[r2SCAN meta-GGA] monoclinic YSnF₇ (yttrium tin fluoride) [P2₁/c]: Δa/a_0 in percent at a ΔV/V_0 of 1% = 0.31, axial strain ε_b (%) at a volume strain of 1% = 0.54, linear strain along c (%) per 1% increase in volume = 0.14
[r2SCAN meta-GGA] orthorhombic Ca₄MgSi₂N₆ [Fddd]: Δa/a_0 in percent at a ΔV/V_0 of 1% = 0.28, axial strain ε_b (%) at a volume strain of 1% = 0.37, linear strain along c (%) per 1% increase in volume = 0.34
[r2SCAN meta-GGA] Ga2Al4O9 [P-3c1]: Δa/a_0 in percent at a ΔV/V_0 of 1% = 0.32, linear strain along c (%) per 1% increase in volume = 0.36
[r2SCAN meta-GGA] hexagonal LaCdTl intermetallic [P6₃/mmc]: Δa/a_0 in percent at a ΔV/V_0 of 1% = 0.18, linear strain along c (%) per 1% increase in volume = 0.63